Simulation summary

Q: What does HSE06 + spin-orbit coupling give for hole-type charge carriers in Bi1 S6 Sc3 [#11]?
A: The Seebeck coefficient at 900 K and a carrier concentration of 1e+18 cm⁻³ is 670 μV K⁻¹, the Seebeck coefficient at 900 K and a carrier concentration of 1e+19 cm⁻³ is 472 μV K⁻¹, the Seebeck coefficient at 900 K and a carrier concentration of 1e+20 cm⁻³ is 278 μV K⁻¹ and the Seebeck coefficient at 900 K and a carrier concentration of 1e+21 cm⁻³ is 113 μV K⁻¹.

Q: What does HSE06 + spin-orbit coupling give for electrons in BaCdAsF [P4/nmm]?
A: The Seebeck coefficient at 900 K and a carrier concentration of 1e+18 cm⁻³ is -521 μV K⁻¹, the Seebeck coefficient at 900 K and a carrier concentration of 1e+19 cm⁻³ is -326 μV K⁻¹ and the Seebeck coefficient at 900 K and a carrier concentration of 1e+20 cm⁻³ is -155 μV K⁻¹.

Task: estimate the HSE06 + spin-orbit coupling result for hole-type charge carriers in chalcopyrite silver gallium selenide.
Answer: Seebeck coefficient at 900 K and a carrier concentration of 1e+18 cm⁻³ 677 μV K⁻¹, Seebeck coefficient at 900 K and a carrier concentration of 1e+19 cm⁻³ 480 μV K⁻¹, Seebeck coefficient at 900 K and a carrier concentration of 1e+20 cm⁻³ 292 μV K⁻¹ and Seebeck coefficient at 900 K and a carrier concentration of 1e+21 cm⁻³ 140 μV K⁻¹

Q: What does r²SCAN + spin-orbit coupling give for n-type carriers in half-Heusler TiIrAs (remark: The undoped crystal's own electrons and holes change the coefficient by 10 μV/K or more up to 10¹⁸ per cm³ at 900 K, and the second set's often at heavier doping and lower temperature too. Those values hang on the gap, and on giving electrons and holes the same relaxation time. r2SCAN usually makes a gap too narrow. HSE06 gives these bands a gap of 1.42 eV)?
A: The Seebeck coefficient at 900 K and a carrier concentration of 1e+18 cm⁻³ is -556 μV K⁻¹, the Seebeck coefficient at 900 K and a carrier concentration of 1e+19 cm⁻³ is -584 μV K⁻¹, the Seebeck coefficient at 900 K and a carrier concentration of 1e+20 cm⁻³ is -394 μV K⁻¹ and the Seebeck coefficient at 900 K and a carrier concentration of 1e+21 cm⁻³ is -218 μV K⁻¹.

Q: What does r²SCAN + spin-orbit coupling give for n-type carriers in Ca1 Cd1 Sn1 [#189] (remark: The undoped crystal's own electrons and holes change the coefficient by 10 μV/K or more up to 10²⁰ per cm³ at 300 K, up to 10²¹ at 600 K and up to 10²¹ at 900 K, and the second set's often at heavier doping and lower temperature too. Those values hang on the overlap, and on giving electrons and holes the same relaxation time. r2SCAN can close a real gap. HSE06 gives these bands no gap)?
A: The Seebeck coefficient at 900 K and a carrier concentration of 1e+18 cm⁻³ is -76 μV K⁻¹, the Seebeck coefficient at 900 K and a carrier concentration of 1e+19 cm⁻³ is -77 μV K⁻¹, the Seebeck coefficient at 900 K and a carrier concentration of 1e+20 cm⁻³ is -85 μV K⁻¹ and the Seebeck coefficient at 900 K and a carrier concentration of 1e+21 cm⁻³ is -72 μV K⁻¹.

Q: What does HSE06 + spin-orbit coupling give for n-type carriers in orthorhombic magnesium metasilicate perovskite?
A: The Seebeck coefficient at 900 K and a carrier concentration of 1e+18 cm⁻³ is -530 μV K⁻¹, the Seebeck coefficient at 900 K and a carrier concentration of 1e+19 cm⁻³ is -333 μV K⁻¹ and the Seebeck coefficient at 900 K and a carrier concentration of 1e+20 cm⁻³ is -152 μV K⁻¹.

Task: estimate the HSE06 + spin-orbit coupling result for n-type carriers in Al2 Ge1 Te4 [#82].
Answer: Seebeck coefficient at 900 K and a carrier concentration of 1e+18 cm⁻³ -275 μV K⁻¹, Seebeck coefficient at 900 K and a carrier concentration of 1e+19 cm⁻³ -440 μV K⁻¹, Seebeck coefficient at 900 K and a carrier concentration of 1e+20 cm⁻³ -258 μV K⁻¹ and Seebeck coefficient at 900 K and a carrier concentration of 1e+21 cm⁻³ -110 μV K⁻¹

Task: estimate the r²SCAN + spin-orbit coupling result for electrons in CdZnSi2As4 [I-4].
Answer: Seebeck coefficient at 900 K and a carrier concentration of 1e+18 cm⁻³ -560 μV K⁻¹, Seebeck coefficient at 900 K and a carrier concentration of 1e+19 cm⁻³ -375 μV K⁻¹, Seebeck coefficient at 900 K and a carrier concentration of 1e+20 cm⁻³ -231 μV K⁻¹ and Seebeck coefficient at 900 K and a carrier concentration of 1e+21 cm⁻³ -119 μV K⁻¹

Q: What does r²SCAN + spin-orbit coupling give for electrons in MgCd4S5 [I-4]?
A: The Seebeck coefficient at 900 K and a carrier concentration of 1e+18 cm⁻³ is -433 μV K⁻¹, the Seebeck coefficient at 900 K and a carrier concentration of 1e+19 cm⁻³ is -241 μV K⁻¹ and the Seebeck coefficient at 900 K and a carrier concentration of 1e+20 cm⁻³ is -90 μV K⁻¹.

Task: estimate the HSE06 + spin-orbit coupling result for n-type carriers in LiBO2 (lithium metaborate) [#122].
Answer: Seebeck coefficient at 900 K and a carrier concentration of 1e+18 cm⁻³ -553 μV K⁻¹, Seebeck coefficient at 900 K and a carrier concentration of 1e+19 cm⁻³ -356 μV K⁻¹ and Seebeck coefficient at 900 K and a carrier concentration of 1e+20 cm⁻³ -171 μV K⁻¹

Task: estimate the HSE06 + spin-orbit coupling result for hole-type charge carriers in Ba2 C3 F1 La1 O9 [#11].
Answer: Seebeck coefficient at 900 K and a carrier concentration of 1e+18 cm⁻³ 707 μV K⁻¹, Seebeck coefficient at 900 K and a carrier concentration of 1e+19 cm⁻³ 509 μV K⁻¹, Seebeck coefficient at 900 K and a carrier concentration of 1e+20 cm⁻³ 311 μV K⁻¹ and Seebeck coefficient at 900 K and a carrier concentration of 1e+21 cm⁻³ 124 μV K⁻¹

Task: estimate the r²SCAN + spin-orbit coupling result for n-type carriers in Bi2SiO5 (bismuth metasilicate) [#15].
Answer: Seebeck coefficient at 900 K and a carrier concentration of 1e+18 cm⁻³ -723 μV K⁻¹, Seebeck coefficient at 900 K and a carrier concentration of 1e+19 cm⁻³ -524 μV K⁻¹, Seebeck coefficient at 900 K and a carrier concentration of 1e+20 cm⁻³ -327 μV K⁻¹ and Seebeck coefficient at 900 K and a carrier concentration of 1e+21 cm⁻³ -136 μV K⁻¹

Q: What does HSE06 + spin-orbit coupling give for n-type carriers in Bi4 Se7 Si1 [#164]?
A: The Seebeck coefficient at 900 K and a carrier concentration of 1e+18 cm⁻³ is -126 μV K⁻¹, the Seebeck coefficient at 900 K and a carrier concentration of 1e+19 cm⁻³ is -147 μV K⁻¹ and the Seebeck coefficient at 900 K and a carrier concentration of 1e+20 cm⁻³ is -121 μV K⁻¹.

Task: estimate the r²SCAN + spin-orbit coupling result for n-type carriers in C3 Ca3 Se1 [#187].
Answer: Seebeck coefficient at 900 K and a carrier concentration of 1e+18 cm⁻³ -773 μV K⁻¹, Seebeck coefficient at 900 K and a carrier concentration of 1e+19 cm⁻³ -579 μV K⁻¹, Seebeck coefficient at 900 K and a carrier concentration of 1e+20 cm⁻³ -380 μV K⁻¹ and Seebeck coefficient at 900 K and a carrier concentration of 1e+21 cm⁻³ -181 μV K⁻¹

Task: estimate the r²SCAN + spin-orbit coupling result for hole-type charge carriers in Cu1 La3 Se7 Si1 [#173].
Answer: Seebeck coefficient at 900 K and a carrier concentration of 1e+18 cm⁻³ 698 μV K⁻¹, Seebeck coefficient at 900 K and a carrier concentration of 1e+19 cm⁻³ 500 μV K⁻¹, Seebeck coefficient at 900 K and a carrier concentration of 1e+20 cm⁻³ 304 μV K⁻¹ and Seebeck coefficient at 900 K and a carrier concentration of 1e+21 cm⁻³ 118 μV K⁻¹

Task: estimate the HSE06 + spin-orbit coupling result for n-type carriers in Bi3 S6 Sc1 [#11].
Answer: Seebeck coefficient at 900 K and a carrier concentration of 1e+18 cm⁻³ -583 μV K⁻¹, Seebeck coefficient at 900 K and a carrier concentration of 1e+19 cm⁻³ -413 μV K⁻¹, Seebeck coefficient at 900 K and a carrier concentration of 1e+20 cm⁻³ -221 μV K⁻¹ and Seebeck coefficient at 900 K and a carrier concentration of 1e+21 cm⁻³ -45 μV K⁻¹

Q: What does HSE06 + spin-orbit coupling give for electrons in Ba2SrCa3Te6 [C2/m]?
A: The Seebeck coefficient at 900 K and a carrier concentration of 1e+18 cm⁻³ is -623 μV K⁻¹, the Seebeck coefficient at 900 K and a carrier concentration of 1e+19 cm⁻³ is -425 μV K⁻¹, the Seebeck coefficient at 900 K and a carrier concentration of 1e+20 cm⁻³ is -232 μV K⁻¹ and the Seebeck coefficient at 900 K and a carrier concentration of 1e+21 cm⁻³ is -76 μV K⁻¹.

Q: What does r²SCAN + spin-orbit coupling give for electrons in CaIr2P2 [P3221] (remark: The undoped crystal's own electrons and holes change the coefficient by 10 μV/K or more up to 10¹⁸ per cm³ at 300 K, up to 10¹⁹ at 600 K and up to 10²⁰ at 900 K, and the second set's often at heavier doping and lower temperature too. Those values hang on the gap, and on giving electrons and holes the same relaxation time. r2SCAN usually makes a gap too narrow. HSE06 gives these bands a gap of 0.57 eV)?
A: The Seebeck coefficient at 900 K and a carrier concentration of 1e+18 cm⁻³ is -64 μV K⁻¹, the Seebeck coefficient at 900 K and a carrier concentration of 1e+19 cm⁻³ is -83 μV K⁻¹, the Seebeck coefficient at 900 K and a carrier concentration of 1e+20 cm⁻³ is -207 μV K⁻¹ and the Seebeck coefficient at 900 K and a carrier concentration of 1e+21 cm⁻³ is -161 μV K⁻¹.

Task: estimate the HSE06 + spin-orbit coupling result for hole-type charge carriers in Bi1 Li1 O4 Pd2 [#129].
Answer: Seebeck coefficient at 900 K and a carrier concentration of 1e+18 cm⁻³ 641 μV K⁻¹, Seebeck coefficient at 900 K and a carrier concentration of 1e+19 cm⁻³ 443 μV K⁻¹, Seebeck coefficient at 900 K and a carrier concentration of 1e+20 cm⁻³ 252 μV K⁻¹ and Seebeck coefficient at 900 K and a carrier concentration of 1e+21 cm⁻³ 103 μV K⁻¹

Task: estimate the HSE06 + spin-orbit coupling result for n-type carriers in CoP2 (cobalt diphosphide) [#14].
Answer: Seebeck coefficient at 900 K and a carrier concentration of 1e+18 cm⁻³ 12 μV K⁻¹, Seebeck coefficient at 900 K and a carrier concentration of 1e+19 cm⁻³ -472 μV K⁻¹, Seebeck coefficient at 900 K and a carrier concentration of 1e+20 cm⁻³ -386 μV K⁻¹ and Seebeck coefficient at 900 K and a carrier concentration of 1e+21 cm⁻³ -190 μV K⁻¹

Q: What does r²SCAN + spin-orbit coupling give for holes in BaAgBiSe3 [P21/m] (remark: The undoped crystal's own electrons and holes change the coefficient by 10 μV/K or more up to 10¹⁸ per cm³ at 600 K and up to 10¹⁹ at 900 K, and the second set's often at heavier doping and lower temperature too. Those values, of which some even have their sign reversed, hang on the gap, and on giving electrons and holes the same relaxation time. r2SCAN usually makes a gap too narrow. HSE06 gives these bands a gap of 1.00 eV)?
A: The Seebeck coefficient at 900 K and a carrier concentration of 1e+18 cm⁻³ is -199 μV K⁻¹, the Seebeck coefficient at 900 K and a carrier concentration of 1e+19 cm⁻³ is 206 μV K⁻¹, the Seebeck coefficient at 900 K and a carrier concentration of 1e+20 cm⁻³ is 279 μV K⁻¹ and the Seebeck coefficient at 900 K and a carrier concentration of 1e+21 cm⁻³ is 88 μV K⁻¹.

Task: estimate the HSE06 + spin-orbit coupling result for hole-type charge carriers in Cu1 F1 Se1 Sr1 [#129].
Answer: Seebeck coefficient at 900 K and a carrier concentration of 1e+18 cm⁻³ 712 μV K⁻¹, Seebeck coefficient at 900 K and a carrier concentration of 1e+19 cm⁻³ 514 μV K⁻¹, Seebeck coefficient at 900 K and a carrier concentration of 1e+20 cm⁻³ 319 μV K⁻¹ and Seebeck coefficient at 900 K and a carrier concentration of 1e+21 cm⁻³ 138 μV K⁻¹

Task: estimate the HSE06 + spin-orbit coupling result for n-type carriers in Sc1 Se2 Tl1 [#166].
Answer: Seebeck coefficient at 900 K and a carrier concentration of 1e+18 cm⁻³ -427 μV K⁻¹, Seebeck coefficient at 900 K and a carrier concentration of 1e+19 cm⁻³ -520 μV K⁻¹, Seebeck coefficient at 900 K and a carrier concentration of 1e+20 cm⁻³ -328 μV K⁻¹ and Seebeck coefficient at 900 K and a carrier concentration of 1e+21 cm⁻³ -148 μV K⁻¹

Task: estimate the r²SCAN + spin-orbit coupling result for hole-type charge carriers in Cu2 Ga2 Se1 Te3 [#5] (remark: The undoped crystal's own electrons and holes change the coefficient by 10 μV/K or more up to 10¹⁹ per cm³ at 900 K, and the second set's often at heavier doping and lower temperature too. Those values hang on the gap, and on giving electrons and holes the same relaxation time. r2SCAN usually makes a gap too narrow. HSE06 gives these bands a gap of 1.19 eV).
Answer: Seebeck coefficient at 900 K and a carrier concentration of 1e+18 cm⁻³ 80 μV K⁻¹, Seebeck coefficient at 900 K and a carrier concentration of 1e+19 cm⁻³ 414 μV K⁻¹, Seebeck coefficient at 900 K and a carrier concentration of 1e+20 cm⁻³ 246 μV K⁻¹ and Seebeck coefficient at 900 K and a carrier concentration of 1e+21 cm⁻³ 113 μV K⁻¹